We ran HSE06 hybrid DFT on GaLiMg2S4 (I-42m) and found that its calculated VBM–CBM gap is 4.40 eV.